Computed values

formula	case	functional	remark	zinc-67 quadrupolar coupling C_Q [MHz]
a-InZnO (In:Zn = 1:2)	Zn atom (bonded to 5 O; 3.71 Å from the defect) at interstitial H (charge -1; as H on metal; nearest metals Zn at 1.6 Å, In at 1.8 Å, Zn at 2.3 Å, Zn at 3.3 Å and In at 3.4 Å)	HSE06 on r2SCAN geometries	such values missed their lab check; a learned potential made the glass; usually not the lowest form at this charge; the sign means little, as η is near 1	-25.8